Computed values

The reaction Si-Si + HCl → Si-Cl + H-Si of one molecule with one Si-Si bond in amorphous SiO_x (x = 1.5) in a supercell of composition Si₄₄O₆₆ (at one 2.3 Å bond selected for low transition-state energy, attacked Si coordinated by 2 O and 2 Si, leaving Si by 3 O and 1 Si, its other bonds at 107°, 108° and 116° to the breaking bond) was studied in r2SCAN on r2SCAN+rVV10 geometries (remark: not checked against measurements; the glass is a bond-switching model), where its energy of the pre-reaction complex relative to the gas-phase molecule and the bare glass equals -0.14 eV. The reaction Ge-S + H2S → Ge-SH + H-S of one molecule with one Ge-S bond in amorphous GeS2 (at one 2.15 Å bond picked for a low transition state, with the attacked Ge bonded to 3 S, and the leaving S to 2 Ge at an angle of 105° to the bond) was studied in r2SCAN+rVV10 (remark: not checked against measurements; a learned potential made the glass), where its energy of the pre-reaction complex relative to the gas-phase molecule and the bare glass equals -1.12 eV. The reaction Si-O + HBr → Si-Br + H-O of one molecule with one Si-O bond in amorphous fluorinated silicon oxide (SiOF) with 7 at.% fluorine (simulation cell Si₃₆F₈O₆₈) (at one Si–O bond (1.62 Å) chosen for its low-lying transition state, where the attacked Si has 1 F and 3 O neighbors and the leaving O has 2 Si neighbors and a bond angle of 122°) was studied in PBE0-D3(BJ) on r2SCAN+rVV10 geometries (remark: not checked against measurements; the glass is a bond-switching model), where its energy of the pre-reaction complex relative to the gas-phase molecule and the bare glass equals 0.04 eV. Within rev-vdW-DF2 on r2SCAN+rVV10 geometries, the reaction Ga-O + H2O → Ga-OH + H-O of one molecule with one Ga-O bond in amorphous InGaZnO₄ network (at one typical 1.84 Å bond of the attacked GaO4 unit, leaving O shared by 2 Ga and 1 Zn, its other bonds at 118° and 122° to this one) (remark: not checked against measurements; a learned potential made the glass; other bonds change too; the search is unsure in glasses with a metal; includes a lasting rearrangement of the glass) is found to have an energy of the pre-reaction complex relative to the gas-phase molecule and the bare glass of 1.37 eV. The reaction Si-H + NH3 → Si-NH2 + H2 of one molecule with one Si-H bond in hydrogenated amorphous Si network (H₁₂Si₁₀₈) in which 10% of the atoms are H (one 1.5 Å site chosen for a low transition-state energy, attacked Si having nearest neighbours H (1.50 Å) and Si (2.32, 2.36, 2.37 Å), leaving H having 1 Si) was studied in rev-vdW-DF2 on r2SCAN+rVV10 geometries (remark: not checked against measurements; a learned potential made the glass; some cells of the glass have a lower form), where its energy of the pre-reaction complex relative to the gas-phase molecule and the bare glass equals -0.11 eV. The reaction Ge-O + HBr → Ge-Br + H-O of one molecule with one Ge-O bond in amorphous GeO2 (at one 1.76 Å bond picked as typical, with the attacked Ge bonded to 4 O, and the leaving O to 2 Ge at an angle of 116° to the bond) was studied in rev-vdW-DF2 on r2SCAN+rVV10 geometries (remark: not checked against measurements; a learned potential made the glass), where its energy of the pre-reaction complex relative to the gas-phase molecule and the bare glass equals 0.08 eV. The reaction P-O + HBr → P-Br + H-O of one molecule with one P-O bond in phosphosilicate glass (P/Si molar ratio 0.125, simulated as Si₃₂P₄O₇₄) (attack on the P of an PO4 unit at one 1.6 Å bond chosen for a low saddle point, leaving O shared by 2 P with a bridging angle of 133°) was studied in r2SCAN on r2SCAN+rVV10 geometries (remark: not checked against measurements; the glass is a bond-switching model), where its energy of the pre-reaction complex relative to the gas-phase molecule and the bare glass equals 0.26 eV. The reaction Si-H + H2 → Si-H + H2 of one molecule with one Si-H bond in hydrogenated amorphous silicon carbonitride (SiCN:H) with 21% H (modelled as Si46N32C26H28) (at one 1.49 Å bond picked as typical, with the attacked Si bonded to 1 H, 1 N and 2 C, and the leaving H to 1 Si) was studied in PBE0-D3(BJ) on r2SCAN+rVV10 geometries (remark: not checked against measurements; the glass is a bond-switching model; this glass's gap and easiest reactions may be those of defects), where its energy of the pre-reaction complex relative to the gas-phase molecule and the bare glass equals 0.06 eV. Within rev-vdW-DF2 on r2SCAN+rVV10 geometries, the reaction Zr-O + NH3 → Zr-NH2 + H-O of one molecule with one Zr-O bond in ZrSiO<sub>4</sub> glass (at one 2.24 Å bond picked as typical, with the attacked Zr bonded to 6 O, and the leaving O to 1 Si and 2 Zr at angles of 106° and 129° to the bond) (remark: not checked against measurements; a learned potential made the glass; other bonds change too; the search is unsure in glasses with a metal) is found to have an energy of the pre-reaction complex relative to the gas-phase molecule and the bare glass of -1.05 eV. The reaction Si-O + CH3OH → Si-OCH3 + H-O of one molecule with one Si-O bond in carbon-doped oxide (SiCOH) with one CH3 for every three Si (amorphous Si₃₀C₁₀O₅₅H₃₀ model) (one representative site, d(Si–O) = 1.6 Å, ∠Si–O–Si = 147°, attacked Si bound to 4 O, leaving O to 2 Si) was studied in PBE0-D3(BJ) on r2SCAN+rVV10 geometries (remark: not checked against measurements; the glass is a bond-switching model), where its energy of the pre-reaction complex relative to the gas-phase molecule and the bare glass equals -0.28 eV. The reaction Si-C + HCl → Si-Cl + H-C of one molecule with one Si-C bond in amorphous Si₄₀C₄₄H₆₀ (SiC:H, [H] = 42 at.%) (Si–C 1.95 Å, one bond taken as typical, target Si linked to 1 H and 3 C, outgoing C linked to 4 Si at 108°/109°/110° to the bond) was studied in PBE0-D3(BJ) on r2SCAN+rVV10 geometries (remark: not checked against measurements; the glass is a bond-switching model), where its energy of the pre-reaction complex relative to the gas-phase molecule and the bare glass equals 0.61 eV. The reaction Si-C + H2S → Si-SH + H-C of one molecule with one Si-C bond in amorphous Si₄₂C₁₀O₆₄ cell representing H-free SiOC with 9 at.% C (one 1.94 Å bond chosen for a low-energy saddle point, first shell 3 O + 1 C around the attacked Si and 4 Si around the leaving C, whose remaining bonds make angles of 106°, 110° and 114° with that bond) was studied in PBE0-D3(BJ) on r2SCAN+rVV10 geometries (remark: not checked against measurements; the glass is a bond-switching model), where its energy of the pre-reaction complex relative to the gas-phase molecule and the bare glass equals -0.54 eV. The reaction Se-Se + CH3OH → Se-OCH3 + H-Se of one molecule with one Se-Se bond in amorphous GeSe2 (at one 2.38 Å bond picked for a low transition state, with the attacked Se bonded to 1 Ge and 1 Se, and the leaving Se to 1 Ge and 1 Se at an angle of 96° to the bond) was studied in r2SCAN+rVV10 (remark: not checked against measurements; a learned potential made the glass; counted from a lower form of the glass), where its energy of the pre-reaction complex relative to the gas-phase molecule and the bare glass equals -0.67 eV. The reaction Si-O + NH3 → Si-NH2 + H-O of one molecule with one Si-O bond in amorphous TiSi2O6 (at one 1.66 Å bond picked for a low transition state, with the attacked Si bonded to 4 O, and the leaving O to 1 Si and 1 Ti at an angle of 142° to the bond) was studied in r2SCAN+rVV10 (remark: not checked against measurements; a learned potential made the glass; other bonds change too; the search is unsure in glasses with a metal; counted from a lower form of the glass), where its energy of the pre-reaction complex relative to the gas-phase molecule and the bare glass equals -0.20 eV. The reaction Si-O + HF → Si-F + H-O of one molecule with one Si-O bond in amorphous La2Si2O7 (at one 1.61 Å bond picked as typical, with the attacked Si bonded to 4 O, and the leaving O to 1 Si and 3 La at angles of 94°, 96° and 145° to the bond) was studied in r2SCAN+rVV10 (remark: not checked against measurements; a learned potential made the glass; other bonds change too; the search is unsure in glasses with a metal), where its energy of the pre-reaction complex relative to the gas-phase molecule and the bare glass equals -0.64 eV. Within rev-vdW-DF2 on r2SCAN+rVV10 geometries, the reaction Si-O + H2 → Si-H + H-O of one molecule with one Si-O bond in amorphous SiO_x (x = 1.75) in a supercell of composition Si₄₀O₇₀ (for a representative 1.63 Å Si–O bond, attacked Si coordinated by 3 O and 1 Si, leaving O by 2 Si, Si–O–Si angle 144°) (remark: not checked against measurements; the glass is a bond-switching model) is found to have an energy of the pre-reaction complex relative to the gas-phase molecule and the bare glass of -0.15 eV. The reaction Ge-Se + NH3 → Ge-NH2 + H-Se of one molecule with one Ge-Se bond in amorphous GeSe network (single site selected for low ETS, d(Ge–Se) = 2.43 Å, θ(Ge–Se–Ge) = 94°, attacked Ge bonded to 2 Se + 2 Ge, leaving Se to 2 Ge) was studied in PBE0-D3(BJ) on r2SCAN+rVV10 geometries (remark: not checked against measurements; a learned potential made the glass), where its energy of the pre-reaction complex relative to the gas-phase molecule and the bare glass equals -0.42 eV. The reaction Si-O + HCl → Si-Cl + H-O of one molecule with one Si-O bond in BPSG (Si₂₈B₆P₄O₇₅ model, Si:B:P = 14:3:2) (one representative site, d(Si–O) = 1.61 Å, ∠Si–O–Si = 150°, attacked Si bound to 4 O, leaving O to 2 Si) was studied in r2SCAN+rVV10 (remark: not checked against measurements; the glass is a bond-switching model), where its energy of the pre-reaction complex relative to the gas-phase molecule and the bare glass equals -0.39 eV. The reaction B-C + CH3OH → B-OCH3 + H-C of one molecule with one B-C bond in amorphous SiBCN with 8% H (modelled as Si28B24N54C8H10) (at one 1.6 Å bond picked as typical, with the attacked B bonded to 2 N and 1 C, and the leaving C to 2 B and 2 Si at angles of 92°, 118° and 121° to the bond) was studied in rev-vdW-DF2 on r2SCAN+rVV10 geometries (remark: not checked against measurements; the glass is a bond-switching model; other bonds change too; this glass's gap and easiest reactions may be those of defects), where its energy of the pre-reaction complex relative to the gas-phase molecule and the bare glass equals -0.89 eV. The reaction Si-O + HCl → Si-Cl + H-O of one molecule with one Si-O bond in standard-density a-SiO₂ network prepared by the bond-switch technique (one representative site, d(Si–O) = 1.62 Å, ∠Si–O–Si = 156°, attacked Si bound to 4 O, leaving O to 2 Si) was studied in r2SCAN+rVV10 (remark: not checked against measurements; the glass is a bond-switching model), where its energy of the pre-reaction complex relative to the gas-phase molecule and the bare glass equals -0.41 eV. The reaction Si-CH3 + CH3OH → Si-OCH3 + CH4 of one molecule with one Si-CH3 bond in methylated silica glass (SiCOH) with equal numbers of methyl groups and Si atoms (simulation cell Si₂₂C₂₂O₃₃H₆₆) (one site picked for a low-lying TS, d(Si–C) = 1.84 Å, attacked Si bound to 3 O + 1 C, leaving C to 3 H + 1 Si, ∠Si–C–X = 111°, 111°, 112°) was studied in r2SCAN+rVV10 (remark: not checked against measurements; the glass is a bond-switching model), where its energy of the pre-reaction complex relative to the gas-phase molecule and the bare glass equals -0.57 eV. Within PBE0-D3(BJ) on r2SCAN+rVV10 geometries, the reaction Si-O + CH3OH → Si-OCH3 + H-O of one molecule with one Si-O bond in porous organosilicate glass (SiCOH) with two methyl groups to three Si (modelled as Si27C18O45H54) (at one 1.62 Å bond picked as typical, with the attacked Si bonded to 3 O and 1 C, and the leaving O to 2 Si at an angle of 139° to the bond) (remark: not checked against measurements; the glass is a bond-switching model) is found to have an energy of the pre-reaction complex relative to the gas-phase molecule and the bare glass of -0.41 eV. Within rev-vdW-DF2 on r2SCAN+rVV10 geometries, the reaction Ca-O + NH3 → Ca-NH2 + H-O of one molecule with one Ca-O bond in amorphous CaMgSi₂O₆ network (one representative 2.44 Å Ca–O bond, attacked Ca bonded to 5 O, leaving O bonded to 1 Si, 1 Mg and 2 Ca at 90°, 95° and 123° to the bond) (remark: not checked against measurements; a learned potential made the glass; the search is unsure in glasses with a metal) is found to have an energy of the pre-reaction complex relative to the gas-phase molecule and the bare glass of 0.49 eV. The reaction Si-O + NH3 → Si-NH2 + H-O of one molecule with one Si-O bond in B-doped silica glass with B/Si = 4/15 (simulated as Si₃₀B₈O₇₂) (at one 1.63 Å bond picked for a low transition state and for a low product, with the attacked Si bonded to 4 O, and the leaving O to 1 B and 1 Si at an angle of 137° to the bond) was studied in r2SCAN+rVV10 (remark: not checked against measurements; the glass is a bond-switching model), where its energy of the pre-reaction complex relative to the gas-phase molecule and the bare glass equals -0.30 eV.